Calculated properties

Q: What does PBEsol give for BiSb5O8S [P1, No. 1]?
A: The hole mass (harmonic mean over directions) is 1.049 m_e, the shear modulus (Hill average) is 22.23 GPa, the Young's modulus (Hill average) is 52.49 GPa, the highest zone-centre vibration of the computed cell is 671.0 cm⁻¹, the Poisson's ratio (Hill average) is 0.181 and the longitudinal speed of sound in a polycrystal is 3.020 km/s.

Q: What does N12 give for Co3PdC [Pm-3m, No. 221] (remark: without LO-TO splitting)?
A: The top optical phonon is 597 cm-1.

Task: estimate the optB88-vdW result for Sr2SCl2 [P-3m1] (remark: doubtful: it relaxed to a cell whose proportions differ from the given one's by over 8%).
Answer: bulk modulus 35 GPa

Task: estimate the r2SCAN result for Ta3PtN [Pm-3m].
Answer: energy of formation -0.73 eV/atom

Q: What does MACE-MPA-0 (machine-learned potential) give for Hf3TiP4 [P3m1, No. 156]?
A: The shear modulus (Hill average) is 83.28 GPa, the Young's modulus (Hill average) is 205.2 GPa, the elastic constant C11 is 195.6 GPa, the elastic constant C12 is 63.35 GPa, the elastic constant C13 is 103.1 GPa and the elastic constant C33 is 239.4 GPa.

Task: estimate the LAK result for ScZr5 [P-62m, No. 189].
Answer: density of states within about 0.2 eV of the Fermi level 0.675 states/eV per atom

Task: estimate the HSE06 result for PtLi2Cu4 [I4/mmm, No. 139].
Answer: density of states within about 0.2 eV of the Fermi level 0.236 states/eV per atom

Task: estimate the SOGGA result for Ti2V2N3 [C2/m].
Answer: volume 9.9 Å³/atom